optB88-vdW run on NbRh [P4/mmm] finished: ΔEf = -0.42 eV atom⁻¹
PBE run on TiSi2TaC4 [P3m1] finished: ΔEf = -0.01 eV atom⁻¹
optB88-vdW run on Hf2Ag [I4/mmm] finished: ΔEf = -0.13 eV atom⁻¹
rSCAN run on TaWSe4 [P-6m2] (remark: doubtful: it includes the strain energy of another functional's geometry) finished: ΔEf = -0.76 eV atom⁻¹
PET-OMAD-S (machine-learned potential) run on Ag2CuSn [Pmm2] finished: ΔEf = 0.01 eV atom⁻¹
PBE run on HfZrTiS6 [P3m1] (remark: doubtful: it includes the strain energy of another functional's geometry) finished: ΔEf = -1.20 eV atom⁻¹
PBE run on CsMn2P2 [I4/mmm] finished: ΔEf = -0.52 eV atom⁻¹
LDA run on Ti3Si5C8 [P-4] finished: ΔEf = -0.07 eV atom⁻¹
SevenNet-0 (machine-learned potential) run on HfZrMo2N4 [Pmm2] finished: ΔEf = -0.95 eV atom⁻¹
r²SCAN+SOC run on TaGe [I-4m2] (remark: doubtful: it includes the strain energy of another functional's geometry) finished: ΔEf = 0.30 eV atom⁻¹
AM05 run on Ta3C2 [P63/mmc] (remark: doubtful: it includes the strain energy of another functional's geometry) finished: ΔEf = -0.38 eV atom⁻¹
PBEsol run on FeVO4 [Cmmm] finished: ΔEf = -1.91 eV atom⁻¹; vs experimental value: FeVO4 (P-1): formation enthalpy = -277.72 kcal/mol, or -2.0072 eV/atom (298 K)